DFT results

transition-state theory on r2SCAN+rVV10 predicts that the reaction O-H* + HfCp(NMe2)3 → O-Hf(C5H5)(NMe2)2* + HNMe2 (HfCp(NMe2)3 = (cyclopentadienyl)tris(dimethylamido)hafnium) at a full inhibitor layer of 1-octanethiol (bound by OctSH + OH* → C8H17S* + H2O; 4.2 per nm²), less one molecule per cell, on amorphous HfO2 with 6.7 OH/nm² (1.19 nm² slab cell, gas phase at 10 Pa) (remark: not checked against measurements; a spectator ligand has slipped on or left its metal; a surface atom is drawn up, over an unknown barrier; from a constrained structure, not a true saddle; one patch of a glass that a learned potential made; the separated products may be too high; the top may be a constrained point on the way into the layer; with estimated vibrations) has a log10 of the site-normalized net reaction rate in s⁻¹ at 150 °C, with competing channels neglected of -24.0, a log10 of the site-normalized net reaction rate in s⁻¹ at 250 °C, with competing channels neglected of -20.8 and a log10 of the site-normalized net reaction rate in s⁻¹ at 350 °C, with competing channels neglected of -18.6.